With PBEsol on r2SCAN geometries, we obtain for slip by 1/2[1-11] on (110) in IrAl in Pm-3m, #221 (3% out-of-plane tensile strain, with work against the resulting constant stress counted in the energy) (remark: not checked against measurements) a γ-surface energy at the full slip vector, atoms relaxed only perpendicular to the slip plane of 950 mJ/m².